Computed values

When Ti(N(CH3)2)2Cl2 adsorbed on Al-terminated γ-TiAl(110) is calculated with rev-vdW-DF2, the d(Ti–Cl) in the adsorbate is 2.39 Å.